PBEsol gives a neutral Pd vacancy (site 2 of 4) in Mg2TiPd9 (P4/mmm) (48-atom cell) an electronic DOS in a window of about ±0.4 eV centered on the Fermi energy of 0.810 states/eV per atom.
r2SCAN predicts that gallium on the germanium site in Y3Al4Ge2 (P31m) (1 out of 6) has an electronic DOS in a window of about ±0.4 eV centered on the Fermi energy of 0.398 states/eV per atom.
r2SCAN predicts that calcium on the barium site in BaLaZn4 (P6/mmm) (with 25% calcium) has an electronic DOS in a window of about ±0.4 eV centered on the Fermi energy of 0.685 states/eV per atom.
PBEsol gives a neutral silicon vacancy (5-fold site) in ThOsSi3 (I4mm) (supercell of 25 atoms) an electronic DOS in a window of about ±0.4 eV centered on the Fermi energy of 0.357 states/eV per atom.